First-principles data

InGaAl2N4 (space group Cm), +2.4% uniaxial strain along [010], other dimensions held / PBEsol / energy difference ΔE with respect to the unstrained lattice: 6.267 meV atom⁻¹ / uniaxial stress (+ tensile, − compressive): 7.123 GPa
alpha-NaVO3 (space group C2/c), +1% biaxial strain in the (001) plane / PBE / energy difference ΔE with respect to the unstrained lattice: 0.218 meV atom⁻¹ / average in-plane normal stress (+ tensile, − compressive): 0.470 GPa